formula  case  theory  remark  log10 of the pseudo-first-order rate constant in s⁻¹ per free site, from the gas at 1 Torr and 150 °C  log10 of the pseudo-first-order rate constant in s⁻¹ per free site, from the gas at 1 Torr and 250 °C  log10 of the pseudo-first-order rate constant in s⁻¹ per free site, from the gas at 1 Torr and 350 °C  log10 k_ads→TS (s⁻¹) at 150 °C, adsorbed state as reactant  log10 k_ads→TS (s⁻¹) at 250 °C, adsorbed state as reactant  log10 k_ads→TS (s⁻¹) at 350 °C, adsorbed state as reactant
alpha-cristobalite SiO₂ (101) surface bearing 4.9 F per square nanometre  ligand transfer F* + GaCl3 → Cl* + GaFCl2, which hands Cl to a top Si atom (originally bonded to 3 O and 1 F), 1.63 nm^2 surface supercell  transition-state theory on r²SCAN+rVV10  this method missed its lab check on barriers; a higher saddle may lie on the way; the products lie above the transition state  -8.4  -6.6  -5.4  -2.6  0.2  2.1